## InF3 [R-3c]
HSE06@PBE results
computed energy gap: 6.36 eV
experiment: band gap 8.2 eV

## Mn3Co2 [C2/c]
MEAM (force field) results
lowest zone-centre optic mode frequency (negative when imaginary): 111.4 cm-1

## Pd7Ge [Fm-3m]
optB88-vdW results
computed energy gap: 0.00 eV

## Mg2Cd5S7 [R3m]
DFT-PBEsol results
cell volume per atom: 24.1 A^3/atom

## GaAlSbAs [Pmm2]
DFT-r2SCAN results
median photon energy hν for optical transitions: 3.945 eV

## Co4Ga3Sn [P4/mmm], ε_[100] = +0.75%, uniaxial
DFT-PBEsol results
average DOS within approximately ±0.2 eV of the Fermi level: 0.683 states/eV per atom
strain energy: 0.421 meV per atom
uniaxial stress (+ tensile, − compressive): 1.141 GPa

## Cd3AlGa2Bi3Te3 [Cm], Cm order with 56% unlike pairs
PET-MAD-S 1.6 (machine-learned potential) results
E − E(Cm order, 67% unlike pairs): -0.257 meV per atom

## Ti2MnPt2CoAl2 [C222], ordered, space group C222
DFT-PBEsol results
magnetization M: 0.16 μB/atom